Computed values

* triclinic Cd2 Mg2 S3 Se1 in P1: DFT-PBEsol bulk modulus 55 GPa
* AgAcPH in P4/nmm, +1.2% shear strain between [100] and [001]: SevenNet-0 (machine-learned potential) lowest optical phonon at the zone centre (negative if imaginary) 56.31 cm⁻¹
* rhombohedral Pb5 S2 Se3 in R-3m: PET-OMAD-S (machine-learned potential) elastic constant C44 43.34 GPa, Poisson's ratio (Hill average) 0.297, longitudinal speed of sound in a polycrystal 3.155 km/s, transverse speed of sound in a polycrystal 1.696 km/s, elastic Debye temperature 187.2 K
* rhombohedral Ca2 S1 Te1 in R-3m: DD-r²SCANH calculated smallest direct gap 3.596 eV